First-principles data

We ran PBEsol ΔSCF on r2SCAN+rVV10 geometries on a Sb atom (bonded to 3 Cu of the surface) of reacted SbBr3 (split into Sb (on Cu) and 3 × Br (on Cu)) on bare Cu(111) (coverage 1.14 per nm²) (remark: not checked against measurements; other products may be lower) and found that its XPS chemical shift of Sb 3d5/2 vs. Sb bonded to 3 Br in SbBr<sub>3</sub>(g) (adsorbate-free surface work function added) is -5.06 eV.